First-principles data

monoclinic CuPt in C2, under biaxial strain of -1.2% in the (100) plane by PET-OMat-S (machine-learned potential) -> ΔE vs. the undeformed cell 4.183 meV per atom, ⟨σ_∥⟩ (tension positive) -4.142 GPa
orthorhombic Al₅As₃Se₃ in Pmm2, under 2 GPa pressure by mBJ -> calculated lowest direct bandgap 1.868 eV